Calculated properties

Formula  Symmetry  System  Theory  Remark  Result
(010) Sn1 Y2 Zn1 surface  P2_1/m  8.4 Å film  HSE06 hybrid DFT  -  calculated band-gap energy 0.00 eV
In4 S1 Se3  -  isolated sheet  rSCAN  doubtful  E_vac − E_VBM 6.31 eV
Nb2 O6 Ta1  P4_2/mnm  -  DFT (PBEsol)  without LO-TO splitting  top zone-centre optical mode 821 1/cm
Al1 In1 Zr6  Pm-3  Ga_Al, 1 in 4  DFT (PBEsol)  -  average DOS within approximately ±0.4 eV of the Fermi level 1.099 states/eV per atom